gas-phase reaction SiH2I2 + H2O → SiH2I(OH) + HI by ωB97M(2)//PBE0-D3(BJ) (remark: not checked against measurements; the barrier from the reactants' complex may be much higher) -> activation enthalpy at 298 K (one step, from separated reactants) 46.1 kJ/mol
the gas-phase reaction CH3NCHC(CH2)OH → CH2CCHNCH2 + H2O by ωB97M(2)//PBE0-D3(BJ) (remark: the same calculation in ωB97M-V missed its lab check on main-group barriers) -> activation enthalpy at 298 K (one step) 351.1 kJ/mol
the gas-phase reaction Ni(dmamp)2 + H2O → Ni(OH)(dmamp) + Hdmamp, dmamp: 1-dimethylamino-2-methyl-2-propoxo by PBE0-D3(BJ) (remark: not checked against measurements; the saddle lies below the separated products; a ground state's spin is unsure; the products need a change of spin; the barrier from the reactants' complex may be much higher) -> activation enthalpy at 298 K (one step, from separated reactants) 23.7 kJ/mol, activation entropy at 298 K and 1 bar (one step, from separated reactants) -148 J/(mol K)
the gas-phase reaction Si(CH3)3(OCH3) + cyclo[NHSiH2NHSiH2] → Si(CH3)3(cyclo[NSiH2NHSiH2]) + CH3OH, second reactant: a molecular model of a silazane ring of two Si; surface modeled: silicon nitride by PBE0-D3(BJ)//ωB97X-D3(BJ) (remark: not checked against measurements; a structure keeps a stray imaginary mode) -> activation enthalpy at 298 K (from separated reactants, singlet path) 133.5 kJ/mol
gas-phase reaction MoEt6 + H2O → MoEt5(OH) + C2H6 by PBE0-D3(BJ) (remark: not checked against measurements; the barrier from the reactants' complex may be much higher) -> activation enthalpy at 298 K (one step, from separated reactants) 64.9 kJ/mol, activation entropy at 298 K and 1 bar (one step, from separated reactants) -159 J/(mol K)
the gas-phase addition VOCl3 + H2 → VH(OH)Cl3 by PW6B95-D3(BJ)//ωB97X-D3(BJ) (remark: not checked against measurements) -> activation enthalpy at 298 K (from separated reactants, singlet path) 193.2 kJ/mol
the gas-phase reaction BBr3 + H2O → BBr2(OH) + HBr by ωB97M(2)//PBE0-D3(BJ) (remark: not checked against measurements; the barrier from the reactants' complex may be much higher) -> activation enthalpy at 298 K (one step, from separated reactants) 33.2 kJ/mol
vapor-phase conversion of Zn(CH3)2 to Zn(N(CH3)2)(CH3) by ligand exchange with SiH3N(CH3)2 (byproduct SiH3CH3) by PBE0-D3(BJ)//ωB97X-D3(BJ) (remark: not checked against measurements) -> activation enthalpy at 298 K (from separated reactants, singlet path) 72.8 kJ/mol
gas-phase reaction Ga(NEt2)3 + HF → GaF(NEt2)2 + HNEt2 by PBE0-D3(BJ) (remark: not checked against measurements; the reactants first form a complex; the barrier from the reactants' complex may be much higher) -> activation enthalpy at 298 K (one step, from separated reactants) -51.4 kJ/mol, activation entropy at 298 K and 1 bar (one step, from separated reactants) -146 J/(mol K)
gas-phase reaction HiPr-amd → CH3CH(CH3)NHC(CH3)NH + CH3CHCH2, HiPr-amd: N,N'-diisopropylacetamidine by RPBE//PBE0-D3(BJ) (remark: the same calculation in ωB97M-V missed its lab check on main-group barriers) -> activation enthalpy at 298 K (one step) 238.0 kJ/mol
homogeneous gas reaction SiH2Cl2 + SiCl2 → SiH2ClSiCl3 (bond insertion) by CCSD(T)//ωB97X-D3(BJ) (remark: the same calculation in ωB97M-V missed its lab check on activation energies) -> activation enthalpy at 298 K (from separated reactants, singlet path) 47.4 kJ/mol
the gas-phase reaction ZrCl3(OiPr) → ZrHCl3 + Me2CO by ωB97M(2)//PBE0-D3(BJ) (remark: not checked against measurements; the saddle lies below the separated products; a structure keeps a stray imaginary mode) -> activation enthalpy at 298 K (one step) 191.9 kJ/mol